Formula	Space group	Case	Theory	Result
Ce2YScO6	P3m1	+4.5% shear strain between [0001] and [1-100]	DFT (PBEsol)	mean distance to the nearest neighbour 2.220 Å; shortest distance from O to its first shell of neighbours 2.020 Å; longest distance from O to its first shell of neighbours 3.051 Å
W3MoS2Se6	Pm, #6	+3% axial strain along [010] at fixed cross-section	HSE06@PBE	calculated smallest direct gap 1.748 eV
La3ScIn4	I4mm	-	SevenNet-0 (machine-learned potential)	bulk modulus 48 GPa
calcium zinc oxide CaZn5O6	P31m, #157	-	DFT (PBE)	hole mass (harmonic mean over directions) 0.725 m_e